We ran PBEsol ΔSCF on r2SCAN+rVV10 geometries on a surface Ru atom (bonded to 6 Al and 4 Ru, and to O and C of the adsorbate; 0.1 Å above the adsorbate-free surface's top heavy atom; one of 2 alike) beside intact adsorbed CoCp(CO)2 on bare RuAl(110) (coverage 1.00 per nm²) (remark: its lab check passed, but had no case like this) and found that its ΔEB(Ru 3d5/2) relative to the substrate line is 0.21 eV.